First-principles data

compound, symmetry, functional, remark, ΔE_mix vs. F-43m NbNi4Al and F-43m TaNi4Al [meV per atom]
Al4Ni16NbTa3, P-43m, r²SCAN, doubtful: the cell and its end members may not have kept one structure, -0.202